DFT results

LAK with a full core hole on r²SCAN geometries run on low-density non-crystalline InGaZnO4 (mass density 4.75 g/cm³), O atom (neighbours Ga at 1.85 Å (which has 4 O), Zn at 2.00 Å (4 O), In at 2.11 Å (5 O)), defect-free, quenched sample 1, 1 eV broadening, energy scale calibrated to ZnO's measured peak (remark: such values missed their lab check; a learned potential made the glass) finished: O K-edge absorption onset at a cross section of 0.25 Mb = 531.47 eV, centroid energy of the O K-edge absorption spectrum between 528 and 548 eV = 538.35 eV, position of the 1st of 3 absorption peaks at the O K edge = 533.8 eV, O K-edge absorption peak energy (2nd of 3 peaks) = 536.6 eV, E_peak (O K-edge absorption, peak 3 of 3) = 538.9 eV